formula, case, method, bond length from V to the ligand's carbonyl O [Å], shortest bond length from V to water [Å], longest bond length from V to water [Å]
[V(C₅H₇O₂)(H₂O)₄]²⁺(aq), "octahedral, triplet, ligand bound by 2 carbonyl O; ligand, in any protonation state: acetylacetonate", B3LYP-D4/C-PCM with no outer waters, 1.926, 2.059, 2.076